Calculated properties

## CrF8Mn2Sr(1 0 0) surface (No. 65), film thickness 10.5 Å
GGA-PBEsol results
remark: not the ground state
electron affinity: 3.45 eV

## BiFSe2Sr (No. 129), 2D form, 2L
rVV10 results
hole mass (harmonic mean over directions): 0.141 m_e

## MgY2HfO6 (R3), P substituting for O (site 1 of 2), 1 in 24
GGA-PBEsol results
substitution energy: 7.68 eV

## MoNb3Ru2 (No. 123), neutral niobium-on-ruthenium antisite defect, supercell of 24 atoms
r²SCAN results
density of states within about 0.4 eV of the Fermi level: 0.585 states/eV per atom

## Ag2Cl3Na(1 0 0) surface (No. 139), film thickness 7.8 Å
GGA-PBEsol results
ionization energy: 5.28 eV

## rhombohedral potassium niobate, yttrium-for-niobium substitution, substitution level 1/7
MACE-MPA-0+D3(BJ) (machine-learned potential) results
substitution energy: 1.55 eV

## Ni3Sn-type InNi3, chromium-for-indium substitution, substitution level 1/6
HSE results
remark: doubtful: the cell isn't fully relaxed
density of states within about 0.4 eV of the Fermi level: 0.287 states/eV per atom
spin polarisation near the Fermi level: -5.83 %
net spin moment of the cell: 16.76 μB
largest spin moment on one atom: 3.560 μB

## 4H-zinc sulphide, titanium-for-zinc substitution (site 2 of 2), substitution level 1/16
DSH results
remark: doubtful
theoretical widest gap near the Fermi level: 2.440 eV
observed: undoped ZnS (4H, P63mc): band gap 3.85 eV

## beta1-AlCu3 (No. 225), lithium-for-copper substitution (next to 4 Al and 4 Cu), with 16.7% lithium
HSE results
density of states within about 0.4 eV of the Fermi level: 0.224 states/eV per atom

## Pd8Pt2Rh(1 1 0) surface (No. 12), film thickness 11.2 Å
BEEF-vdW results
work function: 5.23 eV

## C3MoTaTi(0 1 0) surface (No. 12), film thickness 13.9 Å
r²SCAN results
surface energy: 3.47 J/m²

## AgNTi2Zr (No. 123)
r2SCAN+SOC results
formation energy: -0.85 eV per atom

## C2N3Ti8 (No. 12)
r²SCAN results
density of states within about 0.4 eV of the Fermi level: 0.505 states/eV per atom

## FeIr2Rh(1 0 0) surface (No. 139), film thickness 3.8 Å
DFT-LDA results
work function: 5.21 eV

## CuRh9Ti2 (No. 123), neutral hydrogen in an interstitial position, supercell of 48 atoms
r²SCAN results
density of states within about 0.4 eV of the Fermi level: 0.846 states/eV per atom

## MgSn2 (P-62m), In substituting for Mg, 1 in 12
GGA-PBEsol results
lattice constant a: 5.765 Å
lattice constant c: 5.160 Å
mean distance from the doped site to its 12 nearest neighbours: 3.318 Å
change in volume per atom: 0.462 %